Calculated properties

Compound, Space group, System, Theory, Remark, Result
Hf5ZrN6, P2/m, "neutral O interstitial, 24-atom cell", PBEsol, -, mean density of states in a window of roughly ±0.4 eV centred on EF 0.263 states/eV per atom
Ag1 Ti2, #139, "Au incorporated on the Ag sublattice, 1 out of 9", PBEsol, -, mean density of states in a window of roughly ±0.4 eV centred on EF 0.750 states/eV per atom
PdSe2, Pa-3, -, rSCAN, -, mean density of states in a window of roughly ±0.4 eV centred on EF 0.550 states/eV per atom
C1 Ca1 Na4 S1, #187, "Cl incorporated on the S sublattice, 1 out of 4", LDA, -, mean density of states in a window of roughly ±0.4 eV centred on EF 0.144 states/eV per atom
Mo1 S4 Zr1, #187, "neutral S-on-Mo antisite defect, 24-atom supercell", optB88-vdW, "doubtful: the average over energy may be far from the value at the Fermi level itself, and can even change the other way", mean density of states in a window of roughly ±0.4 eV centred on EF 0.360 states/eV per atom
C15b CaMgNi4, -, "neutral interstitial B atom, 24-atom supercell", PBE, -, mean density of states in a window of roughly ±0.4 eV centred on EF 0.795 states/eV per atom
KIn4, I4/mmm, -, PBE, -, mean density of states in a window of roughly ±0.4 eV centred on EF 0.360 states/eV per atom
PdCoNi, P3m1, -, PBE, -, mean density of states in a window of roughly ±0.4 eV centred on EF 1.177 states/eV per atom; spin polarization P close to the Fermi level -66.81 %; largest single-site spin moment (m_max) 1.875 μB
Ge1 Si5 W3, #44, "As incorporated on the Si sublattice (next to 5 Si and 5 W), 1 out of 15", PBE, -, mean density of states in a window of roughly ±0.4 eV centred on EF 0.192 states/eV per atom
AlGa3, Pm-3m, -, PBE, -, mean density of states in a window of roughly ±0.4 eV centred on EF 0.409 states/eV per atom
C1 Ge1 Si2, #160, -, PBEsol, -, mean density of states in a window of roughly ±0.4 eV centred on EF 0.216 states/eV per atom
Hf3 Se8 W1, #25, -, rev-vdW-DF2, -, mean density of states in a window of roughly ±0.4 eV centred on EF 0.411 states/eV per atom